Calculated properties

hybrid DFT (HSE06) run on TaMoIr2 (P4/mmm, no. 123), Mn_Ir, 1-in-16 replacement (remark: doubtful) finished: substitution energy = 1.59 eV
DFT (r2SCAN) run on Ba2Ga7Sn (C222, no. 21), Ge_Ga (site 3 of 5), 1-in-21 replacement finished: substitution energy = 0.29 eV
PET-OMat-S (machine-learned potential) run on TiAu2 (I4/mmm), Ag substituting for Au, 1 in 18 finished: substitution energy = 0.64 eV
DFT (PBEsol) run on ordered ScTe0.5Se0.5 (R3m, no. 160), P_Te, 1-in-7 replacement finished: substitution energy = -0.12 eV
r²SCAN+SOC run on Zr4NiSn (P4/mcc, no. 124), Cd_Sn, 1-in-4 replacement finished: substitution energy = 1.30 eV
r²SCAN+D3(BJ)-ATM run on Au2InSn3 (P-6m2, no. 187), Zn_Sn (site 4 of 4), 1-in-18 replacement (remark: doubtful) finished: substitution energy = 0.32 eV
MACE-MPA-0 (machine-learned potential) run on 6R-tantalum diselenide (R3m, no. 160), Sn_Ta (site 2 of 2), 1-in-8 replacement (remark: doubtful: it includes the strain energy of another functional's geometry) finished: substitution energy = 2.80 eV
DFT (PBEsol) run on CsCuZrSe3 (Cmcm, no. 63), Sb_Se (6-fold site), 1-in-18 replacement finished: substitution energy = 2.34 eV
r²SCAN+rVV10 run on Li2PtH6 (Fm-3m), Fe substituting for Pt, 1 in 8 finished: substitution energy = 3.68 eV
r²SCAN+SOC run on Zr3Ti3GaSb2 (P-62m), Pb substituting for Sb, 1 in 6 (remark: doubtful: it includes the strain energy of another functional's geometry) finished: substitution energy = 1.40 eV
hybrid DFT (HSE06) run on Cd2Zn4S3Se3 (Pm), In substituting for Zn (site 1 of 4), 1 in 8 (remark: doubtful: it includes the strain energy of another functional's geometry) finished: substitution energy = 1.71 eV
SevenNet-0 (machine-learned potential) run on Y2Pt9Sb (P4/mmm, no. 123), Sn_Sb, 1-in-4 replacement finished: substitution energy = -0.57 eV
PET-MAD-S 1.6 (machine-learned potential) run on ScInSe2 (R3m, no. 160), P_Se (site 2 of 2), 1-in-14 replacement finished: substitution energy = 1.35 eV
MACE-MPA-0 (machine-learned potential) run on Al6Ge5 (R-3c, no. 167), Pd_Al, 1-in-24 replacement finished: substitution energy = -0.69 eV
HSE06+D3(BJ) run on stibnite antimony sulfide (Pnma, no. 62), Zr_Sb (3-fold site), 1-in-16 replacement (remark: doubtful: it includes the strain energy of another functional's geometry) finished: substitution energy = -3.05 eV
r²SCAN+SOC run on Hg5SeTe4 (Cm), Ag substituting for Hg (site 5 of 5), 1 in 15 (remark: doubtful: it includes the strain energy of another functional's geometry) finished: substitution energy = 0.44 eV
DFT (PBEsol) run on In6NP3As2 (Pm, no. 6), Ge_In (site 2 of 6), 1-in-12 replacement finished: substitution energy = 0.26 eV
rVV10 run on GeSb4Se7 (P-3m1), Te substituting for Se (site 3 of 4), 1 in 28 finished: substitution energy = 0.23 eV
PET-MAD-S 1.6 (machine-learned potential) run on SbAsS3 (Pnma, no. 62), Bi_Sb, 1-in-8 replacement (remark: doubtful: it includes the strain energy of another functional's geometry) finished: substitution energy = -0.32 eV
SevenNet-l3i5 (machine-learned potential) run on HfCo5 (F-43m, no. 216), Rh_Co (16-fold site), 1-in-20 replacement finished: substitution energy = -0.70 eV
r²SCAN+SOC run on Ti2RhC (R-3m), S substituting for C, 1 in 7 (remark: doubtful: it includes the strain energy of another functional's geometry) finished: substitution energy = -0.05 eV
MACE-MPA-0 (machine-learned potential) run on In5GaSe3S3 (P3m1, no. 156), Si_Ga, 1-in-4 replacement (remark: doubtful: it includes the strain energy of another functional's geometry) finished: substitution energy = 0.75 eV
DFT (r2SCAN) run on platinum(II) sulfide (PtS) (P42/m, no. 84), Lu_Pt (site 1 of 3), 1-in-16 replacement finished: substitution energy = -2.73 eV
DFT (LDA) run on PtTe (R-3m), Re substituting for Pt, 1 in 14 (remark: doubtful: it includes the strain energy of another functional's geometry) finished: substitution energy = 1.93 eV